| compound | case | theory | remark | result |
|---|---|---|---|---|
| dissociation of adsorbed C2 into 2 C adatoms on Al-terminated Al3Ti(110) | - | r2SCAN+rVV10//rev-vdW-DF2 | not checked against measurements | surface reaction energy ΔE, each adsorbate in its own cell 0.65 eV |
| reaction (Cp)* → CHCHCHCHCH* on Si-terminated hexagonal MoSi2(10-11) | - | r2SCAN+rVV10//rev-vdW-DF2 | not checked against measurements | surface reaction energy ΔE, each adsorbate in its own cell -0.66 eV |
| pristine Cu(111) | reaction RuCpEt(CO)2 → Ru(C5H5)(CO)2* + Et* (RuCpEt(CO)2 = dicarbonyl(cyclopentadienyl)(ethyl)ruthenium), surface cell area 0.88 nm² | r2SCAN+rVV10 | not checked against measurements | energy of the adsorbed products relative to the separated reactants -1.69 eV |
| reaction Co(acac)* → Co* + acac* on Co(0001) | acac: acetylacetonate | optB88-vdW//rev-vdW-DF2 | this method puts whole depositions too far uphill | surface reaction energy ΔE, each adsorbate in its own cell 0.08 eV |
| amorphous SiO2 with 4.1 OH per nm² | reaction O-[C3H9Si]* + HfCp(OMe)3 → O-Hf(C5H5)(OMe)2* + [C3H9Si]OMe (HfCp(OMe)3 = (cyclopentadienyl)trimethoxohafnium) at a full inhibitor layer of (dimethylamino)trimethylsilane (bound by SiMe3(NMe2) + H* → SiC3H9* + C2H7N; 2.8 per nm²), less one molecule per cell,, 1.45 nm² cell | ωB97M-V//r2SCAN+rVV10 | not checked against measurements; one patch of a glass that a learned potential made; the separated products may be too high; the slab has a lower form | ΔE_rxn (separated reactants → separated products) -0.22 eV |
| dissociation of adsorbed SiIOC(CH3)(CHC(CH3)(O)) into adsorbed SiOC(CH3)(CHC(CH3)(O)) and an adsorbed I atom on the Si-terminated (111) surface of CoSi2 | - | optB88-vdW//rev-vdW-DF2 | not checked against measurements | surface reaction energy ΔE, each adsorbate in its own cell 0.15 eV |
| the reaction TaBr5* + AlH3* → AlH3Br* + TaBr4* on Al-terminated Al3Ta(110) | - | rev-vdW-DF2 | this method puts whole depositions too far uphill | surface reaction energy ΔE, each adsorbate in its own cell -1.12 eV |
| silicon (100)-(2×1) with a single hydrogen on each dimer atom | etch step F2(g) → F (on a further Si and a further Si) + F (on the site's own Si), with the surface's Si-Si parted (the first reaction of F2 near the Si-Ge dimer bond of (*Ge)2(*GeH)SiH; Ge in place of three of the site's Si neighbours), 1.18 nm² supercell | rev-vdW-DF2//r2SCAN+rVV10 | not checked against measurements | energy change from the separated reactants to the product -5.92 eV |